DFT results

bare monoclinic ZrO2(-111), surface Zr atom (bonded to 6 O, and to I of the adsorbate; 1.3 Å below the adsorbate-free surface's top heavy atom) beside reacted HI (split into I (on Zr) and H (on O)), coverage 0.75 per nm² by PBEsol ΔSCF on r2SCAN+rVV10 geometries (remark: its lab check passed, but had no case like this; other products may be lower; less sure for a transition metal in a compound) => Zr 3d5/2 core-level shift with respect to the substrate line -0.05 eV